First-principles data

the bcc Mo(110) / 4 atomic planes of fcc Rh(111) / bcc Mo(110) junction (bottom/middle/top, surface cell ratio 5:6:5, ε$_{max}$ = 2.8%, in-plane rotation of close-packed rows between adjacent crystals 19° (lower interface), 19° (upper interface)) was studied in r2SCAN (remark: an idealized interface), where its net Bader charge per area of the lower Mo equals 4.2 e/nm², its net Bader charge per area of the Rh equals -8.3 e/nm² and its net Bader charge per area of the upper Mo equals 4.2 e/nm².

Within r2SCAN, the bcc Mo(110) / D022 Al3Hf(112) junction (listed from the bottom up, matched at 12:3 surface cells, strained by up to 0.8%, close-packed rows parallel) (remark: an idealized interface) is found to have a net Bader charge per area of the lower Mo of -4.2 e/nm² and a net Bader charge per area of the upper Al3Hf of 4.2 e/nm².

Within r2SCAN, the bcc Mo(110) / CsCl-type OsSi(110) junction (listed from the bottom up, matched at 11:6 surface cells, strained by up to 1.4%, each crystal's close-packed rows turned from the last one's by 9°) (remark: an idealized interface) is found to have a net Bader charge per area of the lower Mo of 2.8 e/nm² and a net Bader charge per area of the upper OsSi of -2.8 e/nm².

the bcc Mo(110) / D022 Al3Nb(112) junction (bottom-to-top order, commensurate at 12:3 surface unit cells, ≤0.7% strain, close-packed directions aligned) was studied in r2SCAN (remark: an idealized interface), where its net Bader charge per area of the lower Mo equals -3.7 e/nm² and its net Bader charge per area of the upper Al3Nb equals 3.7 e/nm².